DFT results

Compound & Space group & Case & Theory & Remark & Result \\
\hline
monoclinic Ag₈In₃ & C2/m, no. 12 & - & OFR2 & - & average DOS within approximately ±0.4 eV of the Fermi level 0.279 states/eV per atom \\
tetragonal TaNb₂Mn₃ & P4/mmm, no. 123 & - & GGA-PBEsol & - & average DOS within approximately ±0.4 eV of the Fermi level 0.467 states/eV per atom \\
monoclinic Pt₃Au₂ & C2/m, no. 12 & - & GGA-PBEsol & - & average DOS within approximately ±0.4 eV of the Fermi level 0.959 states/eV per atom \\
tetragonal Fe₁₄AlSi & P4/mmm, no. 123 & neutral missing Fe atom (v_Fe) (site 5 of 5), simulation box of 32 atoms & GGA-PBEsol & - & average DOS within approximately ±0.4 eV of the Fermi level 1.015 states/eV per atom; spin polarization P close to the Fermi level 8.93 %; net spin magnetic moment per cell 53.16 Bohr magnetons; largest atomic spin magnetic moment 2.417 Bohr magnetons \\
MnIrPt2 & P4/mmm & neutral Mn-on-Pt antisite, 32-atom cell & r²SCAN & - & average DOS within approximately ±0.4 eV of the Fermi level 0.747 states/eV per atom; spin polarization P close to the Fermi level 5.90 %; net spin magnetic moment per cell 2.963 Bohr magnetons; largest atomic spin magnetic moment 3.998 Bohr magnetons \\
rhombohedral LaIrAl₂ & R3m, no. 160 & Co-for-Ir substitution (Co_Ir), on 1 of 16 sublattice sites & r²SCAN & - & average DOS within approximately ±0.4 eV of the Fermi level 0.645 states/eV per atom \\
monoclinic La₄IrSe₂S & P2/m, no. 10 & neutral antisite S on the Se sublattice (S_Se) (site 2 of 2), simulation box of 32 atoms & BLYP & - & average DOS within approximately ±0.4 eV of the Fermi level 0.711 states/eV per atom \\
tetragonal IrCu₈ & I4/mmm, no. 139 & - & GGA-PBEsol & - & average DOS within approximately ±0.4 eV of the Fermi level 0.507 states/eV per atom \\
hexagonal WAl₅ & P6₃22, no. 182 & La-for-W substitution (La_W), with 12.5% lanthanum & TASK & - & average DOS within approximately ±0.4 eV of the Fermi level 0.255 states/eV per atom \\
tetragonal Sr₂BiF₂ & I4/mmm, no. 139 & neutral Bi self-interstitial (Biᵢ), simulation box of 25 atoms & r²SCAN & - & average DOS within approximately ±0.4 eV of the Fermi level 0.147 states/eV per atom \\
tetragonal LaPd₄Ag₂ & I4/mmm, no. 139 & - & SOGGA & - & average DOS within approximately ±0.4 eV of the Fermi level 0.420 states/eV per atom \\
tetragonal Nb₂VPd₉ & P4/mmm, no. 123 & neutral missing Pd atom (Va_Pd) (site 3 of 4), simulation box of 24 atoms & GGA-PBEsol & doubtful & average DOS within approximately ±0.4 eV of the Fermi level 0.959 states/eV per atom \\
trigonal Au₄In₃Sb₃ & P3m1, no. 156 & Cd-for-Au substitution (Cd_Au) (site 3 of 4), with 8.33% cadmium & OFR2 & doubtful & average DOS within approximately ±0.4 eV of the Fermi level 0.372 states/eV per atom \\
triclinic LaAg₉Zn₃ & P-1, no. 2 & Pb-for-Ag substitution (Pb_Ag) (10-fold site), on 1 of 18 sublattice sites & HSE & - & average DOS within approximately ±0.4 eV of the Fermi level 0.330 states/eV per atom \\
monoclinic Ir₂Pt₆GeSi₇ & Pm, no. 6 & - & HSE & - & average DOS within approximately ±0.4 eV of the Fermi level 0.160 states/eV per atom \\
orthorhombic Ti₂NbFe & Cmmm, no. 65 & - & GGA-PBEsol & - & average DOS within approximately ±0.4 eV of the Fermi level 0.877 states/eV per atom; arithmetic mean of the Voigt and Reuss shear moduli 51.50 GPa; aggregate Young's modulus Y (VRH) 140.3 GPa; νH 0.362; polycrystalline P-wave velocity 5.875 km s⁻¹; polycrystalline transverse sound velocity 2.732 km s⁻¹ \\
monoclinic Hf₂Zr₃TiN₆ & C2/m, no. 12 & Ta-for-Hf substitution (Ta_Hf), on 1 of 6 sublattice sites & GGA-PBEsol & - & average DOS within approximately ±0.4 eV of the Fermi level 0.364 states/eV per atom \\
orthorhombic PtNi₂Al₃ & Pmmm, no. 47 & In-for-Al substitution (In_Al) (next to 6 Al, 6 Ni and 2 Pt), on 1 of 12 sublattice sites & r2SCAN+SOC & - & average DOS within approximately ±0.4 eV of the Fermi level 0.404 states/eV per atom \\
tetragonal Ba₂AgGa₄Ge₃ & P-4m2, no. 115 & neutral Ga self-interstitial (Gaᵢ), simulation box of 30 atoms & HISS & - & average DOS within approximately ±0.4 eV of the Fermi level 0.252 states/eV per atom \\
Zr3MoRh2 & P4/mmm & - & HISS & - & average DOS within approximately ±0.4 eV of the Fermi level 0.446 states/eV per atom \\
triclinic Sc₅GeSe₅ & P-1, no. 2 & neutral antisite Ge on the Sc sublattice (Ge_Sc) (site 3 of 3), simulation box of 33 atoms & r²SCAN & - & average DOS within approximately ±0.4 eV of the Fermi level 0.203 states/eV per atom \\
hexagonal TiSe & P-6m2, no. 187 & - & GGA-PBEsol & - & average DOS within approximately ±0.4 eV of the Fermi level 0.357 states/eV per atom \\
rhombohedral Mg₄Au₃Cu & R-3m, no. 166 & Pd-for-Au substitution (Pd_Au) (14-fold site), on 1 of 12 sublattice sites & r²SCAN & - & average DOS within approximately ±0.4 eV of the Fermi level 0.265 states/eV per atom \\
CuGaSn2O6 & R3 & Bi substituting for Sn (site 2 of 2), 1 in 8 & r²SCAN & - & average DOS within approximately ±0.4 eV of the Fermi level 0.439 states/eV per atom \\